| compound | symmetry | case | theory | volume [Å³/atom] |
|---|---|---|---|---|
| orthorhombic NbWMo₃ | Fmm2, No. 42 | +2% biaxial strain in the (001) plane | revPBE | 17 |